DFT results

When monoclinic CaCd2C3N6 (space group C2/m, no. 12) is calculated with rSCAN (remark: doubtful: it includes the strain energy of another functional's geometry), the energy of mixing from CdCN2 and CaCN2 in the R-3m structure is -0.426 meV/atom.